Task: estimate the r2SCAN+rVV10 result for the (001) facet of Mn3AgCl8 (space group C2/m, monoclinic).
Answer: workfunction 6.8 eV

Task: estimate the r2SCAN meta-GGA result for the (11-2) facet of Zr2Sc6O (space group C2/m, monoclinic).
Answer: workfunction 3.4 eV

Q: What does r2SCAN meta-GGA give for the (13-2) surface of Sc5Ga3 (space group C2/m)?
A: The workfunction is 3.5 eV.

Task: estimate the GGA-PBEsol result for the (201) facet of Al6Co (space group Cmcm, orthorhombic) (non-spin-polarized).
Answer: workfunction 4.2 eV